According to PBEsol on r2SCAN+rVV10 geometries, perovskite BaTiO3 with 1 Sr for Ba and 1 Zr for Ti in 8 formula units (one quasi-random cell, stress-free, space group R3m, pseudocubic axes a ≤ b ≤ c) (remark: not checked against measurements) has an average Born effective charge of O along the a axis of -2.97 e, an avg. O Born effective charge (BEC, bb component) of -2.97 e and a mean oxygen Born dynamical charge along c of -2.97 e.
According to PBEsol on r2SCAN+rVV10 geometries, perovskite BaTiO3 with 1 Na for Ba and 1 Ta for Ti in 8 formula units (one quasi-random cell, stress-free, space group Cm, pseudocubic axes a ≤ b ≤ c) (remark: not checked against measurements) has an average Born effective charge of O along the a axis of -3.01 e, an avg. O Born effective charge (BEC, bb component) of -3.01 e and a mean oxygen Born dynamical charge along c of -3.00 e.